DFT results

rev-vdW-DF2 run on N2 adsorbed on the clean W(110) surface, molecular adsorption, coverage 0.88 nm⁻² finished: minimum N-W distance between adsorbate N and surface W = 2.06 Å